Computed values

formula	symmetry	case	method	result
zinc-blende AlP	F-43m	+2.4% uniaxial strain along [111]	GFN1-xTB (tight binding)	energy relative to the unstrained cell 4.463 meV/atom; uniaxial stress, positive in tension 2.765 GPa
ordered In0.25Ga0.5Al0.25Sb	P-42m, tetragonal	(001) in-plane biaxial strain of +2%, no out-of-plane cell relaxation	DFT-r2SCAN	energy relative to the unstrained cell 8.433 meV/atom; mean in-plane stress, positive in tension 2.115 GPa
AuSiAs	R3m, rhombohedral	under uniaxial strain of +3% in the [11-20] direction	PET-OMAD-S (machine-learned potential)	energy relative to the unstrained cell 4.518 meV/atom; uniaxial stress, positive in tension 2.082 GPa
HfRb2Br4I2	C2/m, monoclinic	ε = +2.4% along [010], all other strain components zero	PET-OMat-S (machine-learned potential)	energy relative to the unstrained cell 0.871 meV/atom; uniaxial stress, positive in tension 0.263 GPa
mercury(II) telluride	F-43m, cubic	+2.4% (001) biaxial strain	PET-MAD-S 1.6+D3(BJ) (machine-learned potential)	energy relative to the unstrained cell 2.965 meV/atom; mean in-plane stress, positive in tension 0.625 GPa
ordered Mg0.75Zn0.25O	Pm-3m, cubic	-1% (001) biaxial strain	revTPSS	energy relative to the unstrained cell 2.502 meV/atom; mean in-plane stress, positive in tension -3.421 GPa
B2 ruthenium monoaluminide	Pm-3m, cubic	-1% (110) biaxial strain	PET-MAD-S 1.6 (machine-learned potential)	energy relative to the unstrained cell 3.336 meV/atom; mean in-plane stress, positive in tension -4.149 GPa
Si	Ia-3	+2.4% uniaxial strain along [111]	PET-MAD-S 1.6 (machine-learned potential)	energy relative to the unstrained cell 5.271 meV/atom; uniaxial stress, positive in tension 3.751 GPa
GaV4Ge	P4/mmm, tetragonal	+1% (001) biaxial strain	SevenNet-l3i5 (machine-learned potential)	energy relative to the unstrained cell 2.094 meV/atom; mean in-plane stress, positive in tension 2.371 GPa
Al2In2PAsSb2	Cm	-1.5% uniaxial strain along [100], other dimensions held	DFT-PBEsol	energy relative to the unstrained cell 2.128 meV/atom; uniaxial stress, positive in tension -1.654 GPa
wurtzite gallium monoarsenide	-	shear strain of +2.25% between the [0001] and [11-20] directions	MS-B86bl	energy relative to the unstrained cell 1.626 meV/atom; shear stress 0.949 GPa
Cu2O	Pn-3m	-3% uniaxial strain along [110]	MS0	energy relative to the unstrained cell 1.475 meV/atom; uniaxial stress, positive in tension -0.734 GPa
AlInCuLiTe4	I-4, tetragonal	under uniaxial strain of +2% in the [110] direction	DFT-PBEsol	energy relative to the unstrained cell 1.708 meV/atom; uniaxial stress, positive in tension 0.924 GPa
ordered In0.5Ga0.5S0.5Te0.5	Pm, monoclinic	+1% (001) biaxial strain	DFT-PBEsol	energy relative to the unstrained cell 0.707 meV/atom; mean in-plane stress, positive in tension 0.431 GPa
AlGa2N3	I-4m2, tetragonal	under uniaxial strain of +1.6% in the [110] direction	WC	energy relative to the unstrained cell 1.563 meV/atom; uniaxial stress, positive in tension 2.848 GPa
In6NP4As	R3	-1% biaxial strain in the (0001) plane	r²SCAN+rVV10	energy relative to the unstrained cell 2.354 meV/atom; mean in-plane stress, positive in tension -1.603 GPa
ordered Mg0.5Cd0.25Zn0.25Te	P-4m2, tetragonal	+2% (110) biaxial strain	LDA+U	energy relative to the unstrained cell 3.282 meV/atom; mean in-plane stress, positive in tension 0.827 GPa
PtSn2S3Se3	P3m1, trigonal	under uniaxial strain of +1.2% in the [0001] direction	r²SCAN+D3(BJ)	energy relative to the unstrained cell 0.248 meV/atom; uniaxial stress, positive in tension 0.284 GPa
Al2InP3	I-4m2, tetragonal	-1% (001) biaxial strain	DFT-PBEsol	energy relative to the unstrained cell 1.572 meV/atom; mean in-plane stress, positive in tension -1.155 GPa
YSmO2Br2	Imma, orthorhombic	+1% (001) biaxial strain	MACE-MPA-0+D3(BJ) (machine-learned potential)	energy relative to the unstrained cell 1.663 meV/atom; mean in-plane stress, positive in tension 1.211 GPa
Mg2C	Fm-3m	+3% biaxial strain in the (001) plane, other dimensions held	BLYP	energy relative to the unstrained cell 19.20 meV/atom; mean in-plane stress, positive in tension 7.010 GPa
Cs2SeI4	I4/mmm, tetragonal	+2.4% (001) biaxial strain	DFT-r2SCAN	energy relative to the unstrained cell 2.141 meV/atom; mean in-plane stress, positive in tension 0.251 GPa
sodium metaborate	Cmc21, orthorhombic	ε = +3% along [010], all other strain components zero	vdW-DF3-opt2	energy relative to the unstrained cell 4.180 meV/atom; uniaxial stress, positive in tension 3.604 GPa
β-dialuminium titanium pentaoxide	Cmcm, orthorhombic	under uniaxial strain of -1.2% in the [010] direction	MACE-MPA-0 (machine-learned potential)	energy relative to the unstrained cell 1.330 meV/atom; uniaxial stress, positive in tension -3.388 GPa
Au4H4SeS3	Cm, monoclinic	(100) in-plane biaxial strain of -2.4%, no out-of-plane cell relaxation	r²SCAN+D3(BJ)-ATM	energy relative to the unstrained cell 3.468 meV/atom; mean in-plane stress, positive in tension -1.325 GPa
orthorhombic zinc monoarsenide	-	ε = -2.4% along [010], all other strain components zero	DFT-PBEsol	energy relative to the unstrained cell 4.966 meV/atom; uniaxial stress, positive in tension -3.550 GPa
HfBi2CaO6	R3, rhombohedral	-2.4% (0001) biaxial strain	DFT-r2SCAN	energy relative to the unstrained cell 12.12 meV/atom; mean in-plane stress, positive in tension -5.572 GPa
ordered In0.5Ga0.5As0.5P0.5	P-4m2, tetragonal	under uniaxial strain of -0.75% in the [001] direction	GFN1-xTB (tight binding)	energy relative to the unstrained cell 0.218 meV/atom; uniaxial stress, positive in tension -0.377 GPa
TaTe4	P4/mcc	+2.25% shear strain between [110] and [001]	DFT-PBEsol	energy relative to the unstrained cell 0.423 meV/atom; shear stress 0.230 GPa
Be5MgS2Te4	P3m1, trigonal	under uniaxial strain of +1.5% in the [0001] direction	CHGNet 0.3.0+D3(BJ) (machine-learned potential)	energy relative to the unstrained cell 1.343 meV/atom; uniaxial stress, positive in tension 1.392 GPa
Al2TeSe4	I4/m, tetragonal	ε = -3% along [110], all other strain components zero	DFT-PBEsol	energy relative to the unstrained cell 3.304 meV/atom; uniaxial stress, positive in tension -1.507 GPa
InGaAl2P4	P-42m	+1.6% uniaxial strain along [001]	TM	energy relative to the unstrained cell 1.129 meV/atom; uniaxial stress, positive in tension 1.101 GPa